LaCuO3 (space group C2/c) | r2SCAN+U | ΔH_f: -2.25 eV per atom